Simulation summary

HSE06 on r²SCAN geometries run on amorphous In-Ga-Zn-O (In:Ga:Zn = 1:3:2), O atom (neighbours Ga at 1.84 Å (which has 4 O), Ga at 1.84 Å (3 O), Zn at 2.09 Å (5 O); 2.59 Å from the defect) at an O vacancy (charge +1; the missing O was bonded to 1 In, 1 Ga and 2 Zn; nearest metals Ga at 1.6 Å, Zn at 1.8 Å, In at 2.6 Å, Zn at 2.8 Å and Ga at 3.4 Å) (remark: not checked against measurements; a learned potential made the glass; this form is never the stable one in HSE06) finished: oxygen-17 isotropic hyperfine coupling (HFC) = -31.8 MHz, ¹⁷O hyperfine principal value (smallest in magnitude) = -19.7 MHz, intermediate-magnitude principal component of the oxygen-17 hyperfine interaction = -20.2 MHz, ¹⁷O hyperfine principal value (largest in magnitude) = -55.4 MHz
PBEsol on r²SCAN geometries run on elemental tantalum (Ta) [#136], interstitial Co (Co_i) diffusion (remark: the same calculation in r2SCAN missed its lab check) finished: highest transition-state energy, with the substitutional dopant as the zero of energy = 2.73 eV
DFT-PBEsol run on wolfram (W) [#229], tungsten interstitial at a screw dislocation with Burgers vector b = 1/2⟨111⟩, b = 1/2⟨111⟩, ξ ∥ ⟨111⟩, defect repeated periodically every 8.2 Å along the line (remark: the same calculation in r2SCAN missed its lab check; may not be converged with the cell's size) finished: binding energy to the dislocation (positive = attractive) = 3.40 eV
r²SCAN ΔSCF on r²SCAN+rVV10 geometries run on adsorbate-free Rh (111) facet, O atom (in O3Ru; bonded to Ru, and to Rh of the surface; one of 2 alike) of reacted RuO4 (split into O3Ru (on Rh) and O (on Rh)), adsorbed at an areal density of 1.01/nm² (remark: its lab check passed, but had no case like this; other products may be lower) finished: O 1s XPS peak position on a Fermi-referenced binding-energy scale calibrated with one measured line = 529.59 eV
LC-ωPBE-D3(BJ)/SMD//B3LYP-D4 run on the aqueous cleavage of the Si-N bond of Si(NH2)2(OH)-N(SiH3)2 (a cluster model of silicon nitride) by water (helped by H3PO4), 3 further explicit waters, etchant at 1 mol/L, associative path (remark: this method missed its lab check) finished: ΔG(INT3, adduct) vs. separated reactants at 25 °C = -60.0 kJ/mol, free energy ΔG of the fourth reaction intermediate referenced to infinitely separated reactants (adduct, 25 °C) = -66.8 kJ/mol, ΔG of TS5 (Si–O cleavage) vs. separated reactants at 25 °C = -27.0 kJ/mol, relative Gibbs energy of intermediate 5 (adduct, 25 °C, separated reactants = 0) = -54.7 kJ/mol, Gibbs energy of the sixth transition state relative to the separated reactants (Si-O forms, 25 °C) = -16.2 kJ/mol, G_rel of intermediate 6 (adduct, 25 °C, zero at isolated reactants) = -32.8 kJ/mol
DFT-PBEsol run on titanium(III) nitride (TiN) [#225], Si randomly substituted for Ti, 12% of Ti sites, equivalent to 5.8 per 100 total lattice sites finished: r.m.s. atomic displacement √⟨u²⟩ relative to the lattice sites = 0.10 Å, largest principal strain against the perfect crystal at equal volume (in any cell, uncertain by up to 2 points) = 0.3 %
DFT-r2SCAN run on disilicon dinitride oxide (Si2N2O) [#36], H at an interstitial site neighboring H at an interstitial site (H_i–H_i), most stable geometry for each charge state (remark: not checked against measurements) finished: algebraically smallest eigenvalue of P_ij, the elastic dipole tensor, in the 0 charge state (positive if the crystal expands) = 3.9 eV, second-largest principal component of the elastic dipole tensor for charge state 0 (positive if the defect expands the lattice) = 4.1 eV, largest principal value of the elastic dipole tensor in charge state 0 (positive for lattice expansion) = 6.8 eV
r²SCAN+rVV10 run on Sc-doped layered hexagonal AlN (27.1% of cation sites, layers held flat), zero external stress, random alloy modelled by one Al35Sc13N48 SQS finished: mean net Bader charge of Al = 2.51 e, mean net Bader charge of Sc = 1.88 e, mean net Bader charge of N = -2.34 e
ωB97M-V//r²SCAN+rVV10 run on SiH4 on clean monoclinic HfO2(-111), coverage 0.76 per nm², reacted: split into SiH3 (on O) and H (on Hf), 1 Si-H bond opened (remark: not checked against measurements; other products may be lower) finished: E_ads for reactive adsorption from the gas phase (negative if exothermic) = -1.03 eV
r²SCAN-D4//ωB97X-D3(BJ) run on gas-phase dissociative electron attachment e⁻ + MoCpH(CO)2 → MoCpH(CO)⁻ + CO (remark: not checked against measurements; a ground state's spin is unsure) finished: thermodynamic energy threshold E_thr at 0 K = 0.94 eV
RPBE//rev-vdW-DF2 run on Al(Me-amd)(C2H5) adsorbed on Al-terminated RuAl(100), Me-amd: N,N'-dimethylacetamidinate (remark: the same calculation in rev-vdW-DF2 missed its lab check) finished: ΔE_f [Al(s), CH4(g), NH3(g), H2(g) reference] = 6.05 eV
scalar-relativistic Hartree-Fock run on single gas-phase pair of neutral Re atoms, state: lowest found, energy reference: free atoms (remark: not checked against measurements) finished: interatomic potential energy U(r) at r = 1 Å = 281.4 eV
PBE0-D3(BJ)//ωB97X-D3(BJ) run on gaseous Y(OMe)3, name: trimethoxoyttrium (remark: not checked against measurements) finished: ionization energy without geometry relaxation = 8.72 eV, AIE = 8.52 eV, vertical EA = 0.33 eV, electron affinity E(optimized neutral) − E(optimized anion) = 0.51 eV, vertical electron detachment energy of the anion = 0.70 eV
HSE06-D3(BJ)//r²SCAN+rVV10 run on α-cristobalite SiO2 cut along the (101) plane and hydroxylated to 4.9 Q³ Si–OH groups per nm², etch step (*O)3Si(OCH3) + HF(g) + H2O(g) → (*O)2SiF(OCH3) + *OH + H2O(g) (HF breaking the Si-O back bond, with H2O as the proton's relay), 1.63 nm² slab model (remark: r2SCAN+rVV10 missed its lab check on barriers; a better way to the gas may need less) finished: overall barrier height (greatest energy of any state above any preceding one, desorption steps included) = 1.77 eV
HSE06 on r²SCAN geometries run on amorphous In-Zn-O with In:Zn = 2:1, O atom (neighbours In at 2.08 Å (which has 3 O), In at 2.12 Å (5 O), In at 2.29 Å (6 O); 2.53 Å from the defect) at an O vacancy (charge +1; the missing O was bonded to 4 In; nearest metals In at 1.7 Å, In at 2.4 Å, In at 2.5 Å, In at 2.8 Å and Zn at 3.6 Å) (remark: not checked against measurements; a learned potential made the glass; it may ionize in a larger cell; this form is never the stable one in HSE06) finished: oxygen-17 isotropic hyperfine coupling (HFC) = -30.2 MHz, ¹⁷O hyperfine principal value (smallest in magnitude) = -17.2 MHz, intermediate-magnitude principal component of the oxygen-17 hyperfine interaction = -17.6 MHz, ¹⁷O hyperfine principal value (largest in magnitude) = -55.9 MHz
DFT-r2SCAN run on hexagonal wurtzite AlN with a cation-site Si fraction of 2.08% and an anion-site C fraction of 2.08%, zero stress, one Al47SiCN47 special quasirandom structure (SQS), single-domain (remark: the same calculation in r2SCAN+rVV10 missed its lab check) finished: d33 = 4.9 pm/V, d31 = -2.0 pm/V, d15 = -2.4 pm/V, effective piezoelectric coefficient d33,f of a clamped film along c = 3.80 pm/V
r²SCAN-D4//ωB97X-D3(BJ) run on electron-attachment-induced cleavage of vapor-phase SF6 into neutral SF5 and the atomic fluorine anion (remark: not checked against measurements) finished: thermodynamic energy threshold E_thr at 0 K = 0.88 eV
harmonic transition-state theory on rev-vdW-DF2 run on step in which adsorbed CH2 and adsorbed O react to give adsorbed CH and adsorbed OH on Pt(111) (remark: this method missed its lab check on barriers) finished: log10 of the forward rate constant in s⁻¹ at 200 °C, per site at unit coverages = -0.1, log10 of the forward rate constant in s⁻¹ at 300 °C, per site at unit coverages = 2.2, log10 of the forward rate constant in s⁻¹ at 400 °C, per site at unit coverages = 3.9, log10 of the reverse rate constant in s⁻¹ at 300 °C, per site at unit coverages = -3.0
DD-PBE0 on HSE06 geometries run on zinc-blende SiGe [F-43m], vacancy of Ge next to interstitial F, an ordered alloy, charge -2, spin 1/2, about Cs symmetry, nucleus: Si with 4 Ge at 2.40 Å, 6.13 Å from the atom with the most spin, mean of 2 alike finished: spin density integrated over the atom's Voronoi cell = 0.012 electrons
ωB97X-D3(BJ) run on gaseous SiFBr⁺, doublet, cation of: bromofluorosilylene finished: r(Si-F) = 1.549 Å, r(Si-Br) = 2.111 Å, angle Br-Si-F = 121 deg
CCSD(T)//ωB97X-D3(BJ) run on the gas-phase dissociative electron attachment e⁻ + TaCl3I → TaCl2I + Cl⁻ (remark: not checked against measurements; a ground state's spin is unsure) finished: thermodynamic energy threshold E_thr at 0 K = 0.86 eV
HISS + one-dimensional multiphonon theory with HSE06 coupling run on gallium monoarsenide (GaAs), As-on-Ga antisite defect (As_Ga), M_tot = 0 μ_B at q = +2, M_tot = 1 μ_B at q = +1 (remark: from an extrapolated curve; other routes probably dominate; such values missed their lab check badly, and real capture can be far faster) finished: direct multiphonon-emission cross section for conduction-band electron capture at 300 K, q = +2 = 1.8e-24 cm²
ωB97M-V//ωB97X-D3(BJ) run on gas-phase dissociation Mo(OMe)3⁺ → Mo(OMe)2 + OCH3⁺ (rearranged) (remark: not checked against measurements; a ground state's spin is unsure) finished: dissociation energy at 0 K = 4.58 eV
ωB97X-D3(BJ) run on PtF6 + Al(CH3)3 → Pt(CH3)F5 + Al(CH3)2F (gas-phase ligand exchange) finished: first reactant's reacting Pt–F bond length = 1.82 Å, Mayer bond order in reactant 1 of the Pt–F bond involved in the reaction = 0.93, Hirshfeld charge of Pt in the first reactant = 1.05 e, second reactant's reacting Al–C bond length = 1.96 Å, Mayer bond index for the Al-C bond that reacts in the second reactant = 1.05, Hirshfeld charge on Al in the second reactant = 0.59 e
r²SCAN+rVV10 run on β-Si3N4(0001) surface terminated with 6.0 NH2 and 6.0 NH per nm², band of the wag of NH2 bonded to N (mixed with the N-N stretch of NH2 bonded to N; one mode per cell) at the reacting site after the step N-MoF5* + N2H4 → N-MoF4(NHNH2)* + HF (earlier: MoF6 binds at N-H and loses F as HF; one surface proton had also moved), A_cell = 1.5 nm² (remark: the product may have lower forms) finished: fraction of the band's vibrational character from the assigned motion = 50 %
PW6B95-D3(BJ)//ωB97X-D3(BJ) run on gas-phase proton-transfer reaction WF6 + H2O2 → W(OOH)F5 + HF (remark: the same calculation in ωB97M-V missed its lab check on activation energies) finished: ΔH‡(298 K) relative to separated reactants on the singlet surface = 74.3 kJ/mol
r²SCAN ΔSCF on HSE06 geometries run on Si(001) with an overlayer of Si4O5N2, added F atom (bonded to 1 Si at 1.64 Å; 0.9 Å into the Si from the interface) at a Si dangling bond (backed by three Si, a centre of the Pb family) with added F (charge 0; 0.9 Å into the Si from the interface) in a stack (remark: atoms' shifts narrowly missed their lab check; one small model of the interface) finished: F 1s core-level binding energy referenced to the Si VBM, calibrated against one measured line = 685.20 eV
DFT-r2SCAN run on wurtzite Al0.67Sc0.33N with Ga on 16.7% of the cation sites, (0001) film at -1% biaxial strain, one quasi-random Al24Sc16Ga8N48 cell, single domain (remark: not checked against measurements) finished: piezoelectric constant e33 = 1.88 C m⁻², piezoelectric constant e31 = -0.70 C m⁻², piezoelectric constant e15 = -0.31 C m⁻², e31,eff of a substrate-clamped thin film = -1.70 C m⁻²
DFT-r2SCAN run on tetragonal P42/nmc ZrO2 with Er substituting 6.25% of the cation sites and charge-compensating vacancies on 1.56% of the O sites, polar-phase (001) in-plane lattice, ε_∥ = 0%, this phase in its lowest-energy epitaxial orientation, single quasirandom Zr30Er2O63 supercell (remark: not checked against measurements) finished: shortest axis of the pseudocubic unit cell = 5.086 Å, b_pc (a_pc ≤ b_pc ≤ c_pc) = 5.105 Å, maximum pseudocubic lattice parameter = 5.294 Å
r²SCAN+rVV10//rev-vdW-DF2 run on step in which surface-bound Al(CH3CH(CH2)CH3)3 and TiF4 react to leave Al(CH3CH(CH2)CH3)3F and TiF3 bound to the aluminum-terminated (110) face of gamma-TiAl (remark: this method puts whole depositions too far uphill; the energy of spin polarization is rev-vdW-DF2's; the slab's lower magnetic state isn't used) finished: reaction energy with each species adsorbed separately = 0.44 eV
rev-vdW-DF2//PBE0-D3(BJ) run on gas-phase reaction Ir(acac)(cod) → Ir(CH3)(cod) + CH3C(O)CHCO, acac: acetylacetonate, cod: 1,5-cyclooctadiene (remark: the same calculation in ωB97M-V missed its lab check on main-group barriers; the saddle lies below the separated products; a bond opens before this saddle, over an unknown barrier) finished: Eyring activation enthalpy at 298 K (single step) = 148.1 kJ/mol
DFT-HSE06 run on hexagonal germanium(IV) oxide, F-for-O substitution (F_O), charge 0, spin 1/2, about C1 symmetry, nucleus: O with 2 Ge at 1.75 Å, 3.33 Å from the atom with the most spin (remark: this charge is never the stable one) finished: a_iso(¹⁷O) = -10.4 MHz, ¹⁷O anisotropic HFCC A_aniso (A∥ = A_iso + 2A_aniso) = -0.74 MHz, quadrupolar coupling constant χ of oxygen-17 = -7.66 MHz, quadrupole asymmetry parameter = 0.61, spin density integrated over the atom's Voronoi cell = 0.012 electrons, l = 0 projected spin population in the atom's PAW sphere = 0.001 electrons